DFT results

Task: estimate the r2SCAN ΔSCF on r2SCAN+rVV10 geometries result for a Cl atom (bonded to Zr; one of 4 alike) of intact adsorbed ZrCl4 on AlN(10-10), with one OH on each top Al and one H on each top N (coverage 1.08 per nm²) (remark: its lab check passed, but had no case like this; the surface is metastable, as it has a lower form).
Answer: Cl 2p3/2 binding energy (referenced to the vacuum level of the adsorbate-free surface, calibrated to one measured line) 203.19 eV

Q: What does dielectric-dependent range-separated hybrid r2SCAN give for a single nickel adatom on a free-standing 2H-WS2 monolayer compressed biaxially by 2% (remark: such values missed their lab check)?
A: The charge-state transition level (+/0) referenced to the VBM is 0.61 eV, the charge-state transition level (+/0) under the CBM is 2.51 eV and the ε(+1/0) vs. vacuum is -5.75 eV.

Q: What does PBEsol on rescaled r2SCAN geometries give for C migration by the interstitial mechanism in HfB2 (space group P6/mmm) (remark: not checked against measurements)?
A: The 3D migration energy barrier E_m without zero-point correction is 1.97 eV and the E_m for 3D diffusion (incl. r2SCAN ZPE) is 1.92 eV.

Task: estimate the HSE06 on r2SCAN+rVV10 geometries result for perovskite BaZrO3 with 1 Ba for Zr and 1 O vacancy in 8 formula units (lowest arrangement found, stress-free, space group P1) (remark: not checked against measurements).
Answer: calculated energy band gap 4.53 eV